compound	symmetry	system	functional	remark	result	measured
Cr3Si-type Nb3Pt	-	Mn_Pt, 1 of 8 replaced	SevenNet-l3i5 (machine-learned potential)	-	substitution energy 1.50 eV	-
FeAl6Ge2(10-10) surface	P-62m, No. 189	11.7 Å thick layer	HSE06	doubtful: it includes the strain energy of another functional's geometry	γ_surf 0.70 J/m²	-
Zr3Se	I-4	-	PBEsol	-	computed energy band gap 0.00 eV	-
triclinic CaGe2O5	-	Ba_Ca, 1 of 4 replaced	vdW-DF-C09	-	computed widest gap in the density of states around EF 2.408 eV; computed occupied-unoccupied gap 2.408 eV	-
SrTeO4	C2/c, No. 15	-	N12	-	VRH shear modulus G 41.91 GPa; modulus of elasticity (Hill average) 104.9 GPa; VRH Poisson's ratio 0.251; longitudinal sound velocity vl (polycrystalline) 4.818 km/s; transverse wave speed cT in a polycrystalline solid 2.777 km/s	-
Mg4CuZn(100) surface	I422, No. 97	13.1 Å thick layer	r²SCAN+D3(BJ)	-	γ_surf 1.26 J/m²	-
Cu2ZnSnSSe3	P1, No. 1	Br_S, 1 of 4 replaced	optB86b-vdW	-	computed widest gap in the density of states around EF 0.256 eV; computed occupied-unoccupied gap 0.000 eV	Cu2ZnSn(S0.25Se0.75)4 (alloy, kesterite, I-4): optical gap = 1.1 eV (film, solar cell absorber, S/(S+Se) ratio by EDS, external quantum efficiency)
Cr4Al(110) surface	I4/m, No. 87	9.0 Å thick layer	PBEsol	-	density of states within about 0.2 eV of the Fermi energy 0.740 states/eV per atom	-
MnCO3	P2/c, No. 13	Sn_C, 1 of 6 replaced	LDA	not the ground state; doubtful: it includes the strain energy of another functional's geometry	substitution energy 1.58 eV	-
Ti6CuRhPt4	I4/mmm, No. 139	-	PET-OMAD-S (machine-learned potential)	-	transverse wave speed cT in a polycrystalline solid 2.379 km/s; ΘD (elastic) 325.0 K	-
ScBr3	R-3, No. 148	nanosheet, layer count 1	LDA	-	ionization energy 7.56 eV	-
Pt2Pd2Ni5(100) surface	C2/m, No. 12	15.6 Å thick layer	N12	doubtful: it includes the strain energy of another functional's geometry	γ_surf 2.11 J/m²	-
Fe2IrRh6(100) surface	C2/m, No. 12	12.4 Å thick layer	BEEF-vdW	-	net spin moment 0.68 μ_B/atom	-
Fe4Sb4Se3S	P1	-	HSE06	-	computed energy band gap 1.22 eV	-
B2Al8P2Sb7As	Pm	-	LDA	doubtful: it includes the strain energy of another functional's geometry	mixing enthalpy with respect to R3m BAl4PSb4 and R3m BAl4PAs4 -6.186 meV per atom	-
Mg2AgGaSe4	I-42m, No. 121	-	LDA	-	onset of the high-absorption region (α ≥ 10/μm) 2.450 eV; power reflection coefficient at 589 nm 25.50 %; n at 589 nm 3.021; extinction coefficient κ (λ = 589 nm) 0.224; n at 193 nm 2.287; extinction coefficient κ (λ = 193 nm) 2.038	-